DFT results

The reaction O-H* + Ru(EtCp)2 → O-Ru(EtCp)* + EtCpH (Ru(EtCp)2 = bis(ethylcyclopentadienyl)ruthenium) at a full inhibitor layer of (dimethylamino)dimethyl(3,3,3-trifluoropropyl)silane (bound by SiMe2(C2H4CF3)(NMe2) + H* → SiC5H10F3* + C2H7N; 0.7 per nm²) on methylated amorphous SiO2 (a model of SiOCH), with 2.8 Si-CH3 and 1.4 OH per nm² (1.45 nm² cell, gas at 10 Pa) was studied in transition-state theory on ωB97M-V//r2SCAN+rVV10 (remark: not checked against measurements; includes a rearrangement of the surface; one patch of a glass that a learned potential made; the slab may have a lower form; with estimated vibrations), where its Ea,des of the gaseous product at 250 °C (Arrhenius) equals 1.24 eV and its 250 °C desorption rate constant of the gaseous product, as log10(k/s⁻¹) equals 7.3.